DFT results

With r2SCAN, we obtain for tetragonal Cu2TiSb (P4/mmm) a mean Bader basin volume V_Bader of Cu of 14.2 Å³, a mean Bader basin volume V_Bader of Ti of 10.7 Å³ and a mean Bader basin volume V_Bader of Sb of 22.0 Å³.
With r²SCAN+rVV10, we obtain for monoclinic C8H9NS (P21/c) a mean Bader basin volume V_Bader of C of 10.4 Å³, a mean Bader basin volume V_Bader of H of 5.8 Å³, a mean Bader basin volume V_Bader of N of 15.8 Å³ and a mean Bader basin volume V_Bader of S of 31.6 Å³.